Simulation summary

GaN(10-10), with one OH on each top Ga and one H on each top N, after adsorbing 6.1 HCl per nm², removal of one surface atom as GaCl3(g), 0.99 nm² cell by r²SCAN+rVV10 (remark: not checked against measurements; a rebuilt layer, which a real surface needn't reach; an upper bound) => lowest-energy removal cost among the sites examined, any ligands taken off the surface 1.94 eV
a free-standing (100) film of 6 cation layers cut from polar orthorhombic (Pca21) ZrO2, polar axis c, 1×2 cell, bare, doped with 1 La for Zr and 1 interstitial H per 51 Å² cell, dopants in the second cation layer by r²SCAN+rVV10 (remark: not checked against measurements; includes a move of the H to the surface) => mean doping-induced bond-vector change in cation layer 1 from the dopant-side face 0.39 Å, mean doping-induced bond-vector change in cation layer 2 from the dopant-side face 0.32 Å, mean doping-induced bond-vector change in cation layer 3 from the dopant-side face 0.11 Å, mean doping-induced bond-vector change in cation layer 4 from the dopant-side face 0.03 Å, mean doping-induced bond-vector change in cation layer 5 from the dopant-side face 0.01 Å, mean doping-induced bond-vector change in cation layer 6 from the dopant-side face 0.01 Å
amorphous In-Ga-Zn oxide (In:Ga:Zn = 1:2:1), Zn atom (bonded to 4 O; to 5 O without the defect; 2.98 Å from the defect) at interstitial H (charge -1; as a hydroxyl; nearest metals Ga at 2.3 Å, Ga at 2.3 Å, Zn at 2.8 Å, Zn at 3.0 Å and In at 3.0 Å) by HSE06 on r²SCAN geometries (remark: such values missed their lab check; a learned potential made the glass; metals trap two of the electrons, and in HSE06 such forms are almost never as stable as charge +1; includes a lasting rearrangement of the glass) => electric quadrupole interaction constant C_Q(⁶⁷Zn) 17.0 MHz
bare cubic TaN(100), distorted, F atom (bonded to C; F-C 1.42 Å; one of 3 alike) of intact adsorbed hexafluorobutadiene, coverage 0.65 per nm² by r²SCAN ΔSCF on r²SCAN+rVV10 geometries (remark: not checked against measurements; the thin slab distorts; the surface is metastable, as it has a lower form; the slab is probably too thin, so it may be 0.4 eV off; at best metastable, as a reacted form is lower) => EB(F 1s) plus adsorbate-free surface work function, minus EB of F bonded to C in gaseous C₄F₆ (F–C 1.31 Å) -5.08 eV, initial-state part of the F 1s shift (relative to F bonded to C in gaseous C4F6, F-C 1.31 Å, after adding the adsorbate-free surface's work function) -2.40 eV, final-state (screening) part of the F 1s shift (relative to F bonded to C in gaseous C4F6, F-C 1.31 Å, after adding the adsorbate-free surface's work function) -2.68 eV
gaseous Rh(NH2)2, name: diamidorhodium by r²SCAN-D4//ωB97X-D3(BJ) (remark: not checked against measurements; this method's vertical and adiabatic electronic energies are in an impossible order, so at least one is poor) => E(neutral) − E(anion) with both at the neutral equilibrium geometry 1.07 eV
amorphous indium gallium zinc oxide with an atomic ratio of In:Ga:Zn = 1:4:1, O atom (neighbours Ga at 1.80 Å (which has 4 O), Ga at 1.83 Å (4 O); 2.56 Å from the defect) at interstitial H (charge -1; as H on metal; nearest metals Ga at 1.7 Å, Zn at 1.9 Å, Ga at 2.5 Å, Ga at 2.6 Å and Ga at 3.2 Å) by HSE06 on r²SCAN geometries (remark: such values missed their lab check; a learned potential made the glass; usually not the lowest form at this charge) => C_Q(¹⁷O) -6.52 MHz, asymmetry parameter of the nuclear quadrupole interaction 0.39
bilayer of GaSe-type Ga2SeTe (Se-Ga-Ga-Te from the bottom) on SnSe2 in AbC CbbC stacking, stacking order: bottom → top, anions: uppercase, in-plane lattices: strained to match by optB86b-vdW (remark: not checked against measurements; rough, as the gap is nearly or fully closed; sensitive to the choice of valence shells) => energy relative to AbC AccA stacking 84.85 meV per unit cell, interlayer separation measured between the facing planes of atoms 3.810 Å
hydroxyl-terminated hexagonal La₂O₃(0001) with a surface OH density of 10.0 nm⁻², C atom (bonded to 2 O and C, and to O of the surface) of intact adsorbed acetic acid, areal coverage of 0.83 per square nanometer by HSE06 ΔSCF on r²SCAN+rVV10 geometries (remark: its lab check passed, but had no case like this; one of several forms of this termination; the surface is metastable, as it has a lower form; at best metastable, as a reacted form is lower; a bond of the surface opens; a little less sure, as it converged slowly) => C 1s binding energy (referenced to the vacuum level of the adsorbate-free surface, calibrated to one measured line) 292.78 eV